{"compound": "a parallel bilayer of SnS2 on H-MoTe2 in AbA BcA stacking", "system": "sites lettered from the bottom, anions in capitals, strained to a common lattice", "method": "rev-vdW-DF2", "remark": "not checked against measurements", "valence band edge Ev relative to the vacuum above the top surface [eV]": -5.510, "vacuum-aligned CBM (top-side vacuum reference) [eV]": -5.261}
{"compound": "5-layer stack of BN in Ab Ba Cb Ba Ab stacking", "system": "sites lettered from the bottom, anions in capitals", "method": "r2SCAN+rVV10", "remark": "not checked against measurements", "VBM relative to the vacuum level above (at 0.95 of the way from Γ to K) [eV]": -6.019, "contribution of layer 1 from the bottom to the valence band maximum [%]": 2, "contribution of layer 2 from the bottom to the valence band maximum [%]": 9, "contribution of layer 3 from the bottom to the valence band maximum [%]": 77, "contribution of layer 4 from the bottom to the valence band maximum [%]": 9, "contribution of layer 5 from the bottom to the valence band maximum [%]": 2}
{"compound": "a stack of MoS2, WS2 and WS2 (bottom to top) in AbA BaB AbA stacking", "system": "sites lettered from the bottom, anions in capitals, strained to a common lattice", "method": "optB86b-vdW", "remark": "not checked against measurements", "valence band edge Ev relative to the vacuum above the top surface [eV]": -5.436, "vacuum-aligned CBM (top-side vacuum reference) [eV]": -4.343}
{"compound": "a stack of α-In2Se3-type In2S3 (fourfold side down), α-In2Se3-type In2S3 (fourfold side up) and α-In2Se3-type In2S3 (fourfold side up) (bottom to top) in AbBcA BaCcB CbAaC stacking", "system": "sites lettered from the bottom, anions in capitals", "method": "LDA", "remark": "not checked against measurements; rough, as the gap is nearly or fully closed", "valence band edge Ev relative to the vacuum above the top surface [eV]": -4.324, "vacuum-aligned CBM (top-side vacuum reference) [eV]": -4.477}